DFT results

compound  symmetry  method  result
Ti5Zn2Ga  I4/mmm  DFT-r2SCAN  Drude plasma energy ħΩ_p 3.42 eV; vF,rms 3.36 ×10⁵ m/s; ρλ 15.4 ×10⁻¹⁶ Ω m²; minimum plasma frequency 2.03 eV; maximum plasma frequency 3.94 eV; figure of merit ρλ along the optimal transport axis 12.1 ×10⁻¹⁶ Ω m²
Se2O2F2  C2  DFT-HSE06  calculated Eg^dir 2.30 eV; calculated band gap including spin-orbit coupling 2.29 eV
Ni6AlGe  P4/mmm  DFT-r2SCAN  L* (CIELAB colour) 86; a* value -3; color parameter b* 5; C* (CIELAB color) 6
SrCu2Al3 intermetallic  Cmcm  DFT-r2SCAN  real part of the dielectric function at 633 nm 2.5; absorptive part ε2 of the complex permittivity for 633 nm light 26